Computed values

formula & system & functional & remark & E_form,min + E_mig (long-range), charge +1 [eV] \\
\hline
H interstitial in an amorphous In-Si mixed oxide (In:Si = 5:1 by moles of metal) & 155-atom sample no. 1, Fermi level at the conduction band minimum, against ½H2 & HSE06 & a learned potential made the glass; the activation energy is too high, to judge by measurements on In-Ga-Zn oxides & -0.05 \\
H interstitial in amorphous In-Ga-Sn-O (In:Ga:Sn = 4:1:1) & 155-atom sample no. 5, Fermi level at the conduction band minimum, against ½H2 & HISS & a learned potential made the glass; the activation energy is too high, to judge by measurements on In-Ga-Zn oxides & 0.14 \\